Within ωB97M-V/SMD//B3LYP-D4, the third TS in the Sc-O bond-breaking reaction between HF₂⁻(aq) and the Sc₂O₃ model cluster Sc(OH)₂(H₂O)-OSc(OH)₂(H₂O) (3 further explicit waters, etchant at 1 mol/L, a path on which the metal first binds the new group; at this point: Sc-O breaks) is found to have a Wiberg bond index of the Sc–O bond to the leaving group of 0.07, an IAO charge on the central Sc atom of 1.42 e and a q_IAO(leaving O) of -0.87 e.
Within ωB97M-V/SMD//B3LYP-D4, the third TS in the Sc-O bond-breaking reaction between HF₂⁻(aq) and the Sc₂O₃ model cluster Sc(OH)F(H₂O)-OSc(OH)₂(H₂O) (3 further explicit waters, etchant at 1 mol/L, a path on which the metal first binds the new group; at this point: 2 H transfers) is found to have a Wiberg bond index of the Sc–O bond to the leaving group of 0.24, an IAO charge on the central Sc atom of 1.42 e and a q_IAO(leaving O) of -0.74 e.